Formula; Symmetry; Functional; Result; measured
tetragonal Cs2HgSnO4; I-4; r2SCAN+rVV10; "D_calc 6.48 g/cm^3; energy relative to competing phases 84 meV per atom; cohesive energy 3.55 eV per atom"; -
rhombohedral BiCuF6; R-3m; DFT-r2SCAN; "D_calc 6.97 g/cm^3; cohesive energy 3.47 eV per atom"; -
Heusler Co2FeGa; -; DFT-r2SCAN; "D_calc 8.86 g/cm^3; energy relative to competing phases -14 meV per atom; cohesive energy 4.49 eV per atom; electronic DOS g(E_F) 0.34 per eV per atom"; -
Li9Nd3Cu4; P4/mmm; DFT-r2SCAN; "D_calc 3.80 g/cm^3; energy relative to competing phases 57 meV per atom; electronic DOS g(E_F) 0.48 per eV per atom"; -
rhombohedral lanthanum gallate; -; DFT-PBE; "D_calc 7.01 g/cm^3; energy relative to competing phases 38 meV per atom; cohesive energy 5.89 eV per atom"; LaGaO3 (perovskite, Pnma): density 7.208 g/cm³ (from unit-cell volume)
cubic K2NiCl6; Fm-3m; r2SCAN+rVV10; "D_calc 2.75 g/cm^3; cohesive energy 3.10 eV per atom"; -
orthorhombic ordered Cs0.8K0.2Br; Amm2; r2SCAN+rVV10; "D_calc 4.23 g/cm^3; cohesive energy 3.17 eV per atom"; -
orthorhombic WOsB2; Pmc21; DFT-r2SCAN; "D_calc 16.23 g/cm^3; energy relative to competing phases 248 meV per atom; cohesive energy 7.19 eV per atom; electronic DOS g(E_F) 0.44 per eV per atom"; -
Ba3Sr6Pd; I4/m; DFT-r2SCAN; "D_calc 3.23 g/cm^3; cohesive energy 2.16 eV per atom"; -
cubic Tl2PbF6; Fm-3m; r2SCAN+rVV10; "D_calc 7.62 g/cm^3; energy relative to competing phases 148 meV per atom; cohesive energy 3.54 eV per atom"; -
rock-salt lanthanum phosphide; -; r2SCAN+rVV10; "D_calc 5.09 g/cm^3; energy relative to competing phases -237 meV per atom; cohesive energy 5.71 eV per atom"; density 5.22 g/cm³, cohesive energy 1050 kJ/mol, or 5.441 eV per atom (heats of formation)
tetragonal CmTlPb2Po4; I4/mmm; DFT-r2SCAN; "D_calc 9.48 g/cm^3; energy relative to competing phases 42 meV per atom; cohesive energy 3.13 eV per atom"; -
trigonal KLu2AuO4; P-3m1; r2SCAN+rVV10; "D_calc 8.88 g/cm^3; energy relative to competing phases 58 meV per atom; cohesive energy 5.92 eV per atom"; -
tetragonal ZnIr2Te2Se2; I41md; DFT-r2SCAN; "D_calc 8.89 g/cm^3; energy relative to competing phases 86 meV per atom; cohesive energy 4.01 eV per atom"; -
orthorhombic BaNi2Ga2; Cmcm; DFT-r2SCAN; "D_calc 6.21 g/cm^3; cohesive energy 3.77 eV per atom; electronic DOS g(E_F) 0.64 per eV per atom"; -
rhombohedral Cu2ReO3(CN)3; R3; DFT-r2SCAN; "D_calc 3.45 g/cm^3; energy relative to competing phases 385 meV per atom; cohesive energy 5.30 eV per atom"; -